Computed values

crystal, symmetry, theory, result
strontium calcium yttrium selenide (Sr3CaY3Se8), "R-3m, no. 166", r2SCAN+rVV10, "electrons per atom (filled shells, Y 4d) 1.9; electrons per atom (filled shells, Se 4p) 5.0; band centre from the Fermi level (filled shells, Se 4p) -3.91 eV"
CuAlOSe, P4/nmm, r²SCAN, field gradient Vzz (Cu) -0.03 ×10²¹ V/m²; field gradient Vzz (Al) 2.76 ×10²¹ V/m²; field gradient's asymmetry (Al) 0.00; quadrupole coupling size (Al) 9.80 MHz; highest NQR line (Al) 2.94 MHz; field gradient Vzz (O) -0.97 ×10²¹ V/m²
Mo-Ni-Pt compound MoNiPt2, "I4/mmm, no. 139", r²SCAN, absorption of a small sphere in water (400 to 700 nm) 6.3 μm²/μm³; absorption of a small sphere in water (700 to 1350 nm) 3.0 μm²/μm³
Nb-Mo-Ru compound Nb6MoRu, "Pm-3, no. 200", r²SCAN, states at the Fermi level 0.88 per eV per atom
C6H12K2MnN8O16, "P-1, no. 2", r2SCAN+U+rVV10, quadrupole coupling size (Mn) 37.9 MHz; highest NQR line (Mn) 11.2 MHz
Ca-Y compound CaY2, "P-3m1, no. 164", r²SCAN, plasma frequency 1.72 eV; rms Fermi velocity 2.66 ×10⁵ m/s; resistivity times mean free path 45.3 ×10⁻¹⁶ Ω m²; lowest plasma frequency 0.60 eV; highest plasma frequency 2.07 eV; resistivity times mean free path along best axis 31.6 ×10⁻¹⁶ Ω m²
K2Ru(NO)(NO2)2Cl3, "P2_1/m, no. 11", r²SCAN, energy above hull 37 meV/atom; cohesive energy 3.86 eV/atom; density 2.55 g/cm³
K(O2)F2, "C2/m, no. 12", r2SCAN+rVV10, density 2.27 g/cm³
AgCu2MgO2(SeO4)2, "P1, no. 1", r²SCAN, nearest neighbours (Se–O) 1.61 Å; nearest neighbours (Cu–O) 1.79 Å; nearest neighbours (Mg–O) 1.93 Å; nearest neighbours (Ag–O) 2.24 Å
Mn-Ni-Pt compound MnNi4Pt, "F-43m, no. 216", r²SCAN, site moments (Mn) 3.93 μB; site moments (Ni) 0.72 μB; site moments (Pt) 0.23 μB
GaAs3O9, "Cc, no. 9", r²SCAN, mean electron effective mass 0.49 m_e
CsHgHF6, Cm, r²SCAN, electron mass (along c) 2.0 m_e; electron mass (normal to the bc plane) 17 m_e